DFT results

PBEsol on HSE06 geometries gives silicon substituting for hafnium (SiHf) in baddeleyite-type HfO2 (charge -1, spin 1/2, about C1 symmetry, nucleus: O with 1 Si at 1.70 Å and 2 Hf at 2.13 Å, 1.7 Å from the atom with the most spin) a Fermi contact hyperfine coupling a_iso of ¹⁷O of -28.6 MHz, a uniaxial hyperfine constant b of the oxygen-17 nucleus (A∥ = a + 2b) of -7.37 MHz, a nuclear quadrupole coupling constant of ¹⁷O of 2.32 MHz and an integrated spin magnetization in the atom's Voronoi volume of 0.046 electrons.